| formula | space group | functional | V/N [Å^3/atom] |
|---|---|---|---|
| Zn₂Ga₂Bi | I4/mmm | r2SCAN meta-GGA | 19.5 |
| NiRu₃Rh₂ | P1̄ | r2SCAN meta-GGA | 13.1 |